| compound | symmetry | method | result |
|---|---|---|---|
| C16H13BN2 | P2_1 | r2SCAN+rVV10 | electron effective mass m* 2.60 m_0 |
| CsMnSn3O8 | P1 | r2SCAN+U | conduction-band density-of-states effective mass 0.38 m_0; conduction band effective density of states N_c at 300 K 5.9e+18 per cm³; energy of the next same-spin conduction band above the lowest conduction band 0.37 eV; m_h* 7.0 m_0; DOS effective mass m*_DOS (holes) 7.5 m_0; effective density of states in the valence band at 300 K 5.1e+20 per cm³ |
| Co-Ni-Pt compound Co2NiPt9 | P4/mmm | r²SCAN | plasma frequency ω_p 5.67 eV; Fermi velocity v_F (rms) 4.22 ×10⁵ m/s; bulk resistivity × electron mean free path 7.60 ×10⁻¹⁶ Ω m²; minimum plasma energy ħω_p 5.40 eV; ħω_p (max) 5.79 eV; ρλ along the most favorable axis 7.17 ×10⁻¹⁶ Ω m² |
| magnesium titanium iridium boride (Mg2TiIr5B2) | P4/mbm | r²SCAN | N_3d(E_F) of Ti in states/(eV·Ti atom) 0.31; N_5d(E_F) of Ir in states/(eV·Ir atom) 0.19; N_2p(E_F) of B in states/(eV·B atom) 0.15 |